{"formula": "TlMnF6", "sg": "R-3", "xc": "SevenNet-0 (machine-learned potential)", "atomic volume [A^3/atom]": 16.5}
{"formula": "CrB-type YSi", "xc": "DFT-r2SCAN", "atomic volume [A^3/atom]": 21.7}
{"formula": "CuLaOTe", "sg": "P4/nmm", "case": "constrained to the CuInOTe lattice", "xc": "DFT-HSE06", "computed smallest direct gap [eV]": 2.000, "lab value": "unstrained CuLaOTe (ZrCuSiAs type, P4/nmm): band gap = 2.3 eV (direct)"}
{"formula": "CdHfF6", "sg": "P4/mmm", "xc": "HLE17", "remark": "doubtful: the gap is so narrow that the bands may be crossed or inverted", "computed VBM–CBM gap [eV]": 0.02}
{"formula": "PdIn2F5", "sg": "P4/mmm", "case": "under biaxial strain of -1% in the (001) plane", "xc": "DFT-r2SCAN", "lattice parameter a [angstrom]": 5.879, "c-axis length [angstrom]": 4.249, "mass per unit volume [g/cm3]": 4.874, "mean nearest-neighbour distance [angstrom]": 2.226, "minimum distance from F to its nearest neighbors [angstrom]": 1.961, "first-shell F bond distance (max.) [angstrom]": 2.124}
{"formula": "Zn4SeSTe2", "sg": "Fmm2", "xc": "DFT-HSE06", "atomic volume [A^3/atom]": 25.1}
{"formula": "TiCu3", "sg": "Pm-3m", "xc": "DFT-PBEsol", "remark": "without LO-TO splitting", "top zone-centre optical mode [cm⁻¹]": 239}
{"formula": "MnNi5Al", "sg": "P4/mmm", "xc": "DFT-r2SCAN", "remark": "not the ground state; doubtful", "Debye temperature from elastic constants [K]": 385.5}
{"formula": "O", "sg": "P42/mnm", "case": "at 4.5 GPa", "xc": "HSE06+D3", "c-axis length [angstrom]": 3.179, "mass per unit volume [g/cm3]": 1.994, "lab value": "O (solid) at ambient pressure: density = 1.568 g/cm³ (0 K)"}
{"formula": "TiSi2-type TiGe2", "case": "under biaxial strain of +0.5% in the (010) plane", "xc": "DFT-HSE06", "computed VBM–CBM gap [eV]": 0.00, "lab value": "unstrained TiGe2 (Fddd): band gap = 0 eV (metallic, no gap)"}
{"formula": "Ba2SnBi2", "sg": "Cmc21", "xc": "PET-OMat-S (machine-learned potential)", "atomic volume [A^3/atom]": 41.8}
{"formula": "Pd2AuTe6", "sg": "P-31m", "case": "ordered, space group P-31m, 67% unlike pairs", "xc": "DFT-PBEsol", "electronic density of states near the Fermi level (within about 0.4 eV) [states/eV per atom]": 0.493}
{"formula": "Mg7Cd", "sg": "P-6m2", "xc": "SCAN", "ΔEf [eV per atom]": -0.06}
{"formula": "CaIrInSn", "sg": "Cmc21", "case": "at 2 GPa", "xc": "DFT (LDA)", "electronic density of states near the Fermi level (within about 0.2 eV) [states/eV per atom]": 0.461}
{"formula": "Si20H46N2O2Zn2", "sg": "P-1", "xc": "mBEEF", "computed smallest direct gap [eV]": 3.699}
{"formula": "Rb2SiAsP", "sg": "Ima2", "xc": "DFT-HSE06", "computed VBM–CBM gap [eV]": 1.82}